| formula | system | functional | remark | quadrupole coupling C_Q of ¹⁷O [MHz] |
|---|---|---|---|---|
| low-density a-InGaZnO4 model with ρ = 5.53 g·cm⁻³ | O atom (bonded to 2 In, 1 Ga and 1 Zn; 2.94 Å from the defect) at an O vacancy (charge 0; the missing O was bonded to 2 In and 2 Zn; nearest metals In at 1.6 Å, In at 1.9 Å, Zn at 2.4 Å, Zn at 3.1 Å and Ga at 3.6 Å) | LAK on r2SCAN geometries | such values missed their lab check; a learned potential made the glass | -3.18 |